{"formula": "Ba2Cu3O5", "sg": "Cmmm", "xc": "GGA-PBEsol", "density of states within about 0.4 eV of the Fermi energy [states/eV per atom]": 0.281}
{"formula": "La4SbP2Se", "sg": "P2/m", "case": "Sb_Se[0] center, 32-site supercell", "xc": "LDA", "density of states within about 0.4 eV of the Fermi energy [states/eV per atom]": 0.265}
{"formula": "Ta5VCN5", "sg": "P3m1", "case": "Va_Ta[0] center (site 2 of 5), 48-site supercell", "xc": "HSE06", "density of states within about 0.4 eV of the Fermi energy [states/eV per atom]": 0.197}
{"formula": "Mg5Au6Ga", "sg": "C2/m", "case": "V_Mg[0] center (next to 8 Au and 6 Mg), 24-site supercell", "xc": "r²SCAN", "remark": "doubtful", "density of states within about 0.4 eV of the Fermi energy [states/eV per atom]": 0.299}
{"formula": "La7Pt2Te2", "sg": "Imm2", "xc": "r²SCAN", "density of states within about 0.4 eV of the Fermi energy [states/eV per atom]": 1.024}
{"formula": "Pt2Se3Te", "sg": "P1", "case": "Pt_Te[0] center (site 2 of 2), 36-site supercell", "xc": "rVV10", "density of states within about 0.4 eV of the Fermi energy [states/eV per atom]": 0.308}
{"formula": "Zr5Ga3", "sg": "P63/mcm", "case": "Hf substituting for Zr (8-fold site), 1 in 20", "xc": "r²SCAN", "density of states within about 0.4 eV of the Fermi energy [states/eV per atom]": 0.849}
{"formula": "La10In3Sb3", "sg": "P-62m", "case": "In_La[0] center (14-fold site), 32-site supercell", "xc": "r²SCAN+rVV10", "density of states within about 0.4 eV of the Fermi energy [states/eV per atom]": 1.004}
{"formula": "La2NiCuSi4", "sg": "Amm2", "xc": "r²SCAN", "density of states within about 0.4 eV of the Fermi energy [states/eV per atom]": 0.299}
{"formula": "Zr3InB", "sg": "Pm-3m", "xc": "r²SCAN+SOC", "density of states within about 0.4 eV of the Fermi energy [states/eV per atom]": 0.520}
{"formula": "MnNi2Al3", "sg": "P4/mmm", "case": "Hg_Al center (13-fold site), substituted fraction x = 1/12", "xc": "rev-vdW-DF2", "density of states within about 0.4 eV of the Fermi energy [states/eV per atom]": 0.501, "spin polarization P close to the Fermi level [%]": -8.83, "net spin magnetization integrated over the cell [Bohr magnetons]": 9.722, "largest atomic spin magnetic moment [Bohr magnetons]": 2.507}
{"formula": "Hf3Ti7Ga3Sb3", "sg": "P-62m", "case": "neutral Sb interstitial, 32-atom cell", "xc": "r²SCAN", "density of states within about 0.4 eV of the Fermi energy [states/eV per atom]": 0.627}
{"formula": "TiNi3Ge2", "sg": "P63/mmc", "xc": "GGA-PBEsol", "density of states within about 0.4 eV of the Fermi energy [states/eV per atom]": 0.706}
{"formula": "SrZn2Al5", "sg": "Immm", "xc": "r²SCAN", "remark": "doubtful", "density of states within about 0.4 eV of the Fermi energy [states/eV per atom]": 0.252}
{"formula": "HfZr4TiN6", "sg": "Pm", "xc": "r²SCAN+D3(BJ)", "density of states within about 0.4 eV of the Fermi energy [states/eV per atom]": 0.338}
{"formula": "TiTa2VSi8", "sg": "C2", "xc": "rev-vdW-DF2", "density of states within about 0.4 eV of the Fermi energy [states/eV per atom]": 0.458}
{"formula": "Ba2MoWO6", "sg": "Fm-3m", "xc": "r²SCAN+SOC", "density of states within about 0.4 eV of the Fermi energy [states/eV per atom]": 0.206, "largest atomic spin magnetic moment [Bohr magnetons]": 1.931, "maximum magnitude of the site-projected orbital moment [Bohr magnetons]": 0.070}
{"formula": "CuAl2-type Ta2Ni", "case": "Fe_Ni center, substituted fraction x = 1/8", "xc": "r²SCAN", "density of states within about 0.4 eV of the Fermi energy [states/eV per atom]": 0.862}
{"formula": "Sr3Cr2O8", "sg": "R-3m", "case": "V_Cr[0] center, 26-site supercell", "xc": "GGA-PBEsol", "density of states within about 0.4 eV of the Fermi energy [states/eV per atom]": 0.496, "spin polarization P close to the Fermi level [%]": 11.11, "net spin magnetization integrated over the cell [Bohr magnetons]": 4.463, "largest atomic spin magnetic moment [Bohr magnetons]": 0.885}
{"formula": "Pd3Ni5Ge4", "sg": "Pm", "case": "Zn substituting for Pd (site 1 of 3), 1 in 6", "xc": "r²SCAN", "density of states within about 0.4 eV of the Fermi energy [states/eV per atom]": 0.445}
{"formula": "ScPt7", "sg": "Fm-3m", "xc": "optB88-vdW", "density of states within about 0.4 eV of the Fermi energy [states/eV per atom]": 0.956}
{"formula": "Ba3NiSb2O9", "sg": "P-3m1", "case": "Hf substituting for Sb, 1 in 4", "xc": "GGA-PBEsol", "remark": "doubtful: the moment doesn't fit the electron count, so bands are partly filled on this k-mesh", "density of states within about 0.4 eV of the Fermi energy [states/eV per atom]": 0.250, "spin polarization P close to the Fermi level [%]": -19.35, "net spin magnetization integrated over the cell [Bohr magnetons]": 3.276, "largest atomic spin magnetic moment [Bohr magnetons]": 1.603}
{"formula": "Rh3PtAl4", "sg": "P4/mmm", "case": "Pt_Al[0] center (next to 8 Rh), 32-site supercell", "xc": "rev-vdW-DF2", "density of states within about 0.4 eV of the Fermi energy [states/eV per atom]": 0.399}
{"formula": "Ga4AlN2As3", "sg": "R3m", "case": "V_As[0] center (site 2 of 3), 30-site supercell", "xc": "HSE06", "density of states within about 0.4 eV of the Fermi energy [states/eV per atom]": 0.108}